formula & space group & case & theory & N(E) within ~0.2 eV of E$_{F}$ [states/eV per atom] \\
\hline
Sr2NbO4 & I4/mmm & (100) surface, 10.0 Å film & TASK & 0.286 \\
Ca$_{5}$Pt$_{2}$ (001) surface & C2/c & 3.7 Å slab & r2SCAN+SOC & 0.459 \\